DFT results

[r²SCAN] NaMgBi in Pbca, orthorhombic, (011) slab: surface energy = 0.45 J m⁻²
[r2SCAN+rVV10] MgAl2SiP4 in Pmn21, (120) surface: surface energy = 1.00 J m⁻²
[r²SCAN] SiO2 (silicon(IV) oxide) in I-43m, cubic, (111) slab (remark: may be polar): surface energy = 1.15 J m⁻² [measured: SiO2 (phase not stated): mean surface energy = 0.2577 J/m² (powder, filler surface in air, sum of dispersion and polar components, gravimetric wetting measurement)]
[r²SCAN] Mg5Ag2Sb4 in P-42m, tetragonal, (111) slab: surface energy = 0.38 J m⁻²
[r²SCAN] HfNbO3N in P2_1, monoclinic, (100) slab: surface energy = 1.46 J m⁻²
[r2SCAN+D4] SbTeBr in Pnma, orthorhombic, (103) slab (remark: perhaps lowered by a distortion): surface energy = 0.21 J m⁻²
[r²SCAN] chalcopyrite zinc silicon nitride, (101) slab (remark: may be polar): surface energy = 2.87 J m⁻²
[r2SCAN+rVV10] RbKPt in Pnma, orthorhombic, (111) slab: surface energy = 0.41 J m⁻²
[r²SCAN] Ga4Al6BiSb7As2 in P1, (20-1) surface: surface energy = 0.62 J m⁻²
[r2SCAN+rVV10] ZrTiO4 (zirconium titanate) in P2_1, monoclinic, (001) slab: surface energy = 1.51 J m⁻²
[r2SCAN+rVV10] Au2Zn3 in P-3m1, trigonal, (01-12) slab (remark: perhaps lowered by a distortion): surface energy = 1.16 J m⁻²
[r²SCAN] MnGeO4 in P2/c, monoclinic, (101) slab: surface energy = 1.44 J m⁻²
[r²SCAN] Ti5Sb3 in P6_3/mcm, hexagonal, (0001) slab: surface energy = 1.02 J m⁻²
[PBEsol] Co3P (tricobalt phosphide) in P4/nmm, tetragonal, (100) slab: surface energy = 2.49 J m⁻²
[r²SCAN] CaTi2O5 in Cmcm, (021) surface: surface energy = 0.89 J m⁻²
[r²SCAN] CoNiPt in Cmcm, orthorhombic, (010) slab: surface energy = 2.05 J m⁻²